Calculated properties

DFT-r2SCAN gives a neutral vacant platinum site (Va_{Pt}) (11-fold site) in LaPt₆Ga₄ [P-6m2] (33 atoms per supercell) a density of states within about 0.4 eV of the Fermi level of 0.386 states/eV per atom.